With HSE06@PBE, we obtain for antifluorite Na2Se a theoretical smallest direct gap of 2.955 eV.
Calculations on a sheet of SnCuO2 (+1.6% uniaxial strain along a shortest lattice vector, other dimensions held) with DFT (PBE) (remark: doubtful) yield a work function of 5.2 eV.
Calculations on InGaPBi (#8) with SevenNet-l3i5 (machine-learned potential) yield a shear modulus (Hill average) of 18.41 GPa, a Young's modulus (Hill average) of 48.76 GPa, a Poisson's ratio (Hill average) of 0.324, a longitudinal speed of sound in a polycrystal of 3.443 km/s, a transverse speed of sound in a polycrystal of 1.756 km/s and an elastic Debye temperature of 189.6 K.
Calculations on Hf2SiGeO8 (#47) with DFT (PBE) yield a hole mass (harmonic mean over directions) of 2.279 m_e.